gaseous CF3Cl (name: chlorotrifluoromethane) was studied in r²SCAN-D4//ωB97X-D3(BJ) (remark: this method's mean absolute error is over its lab check's limit), where its ionisation energy (vertical) equals 12.71 eV.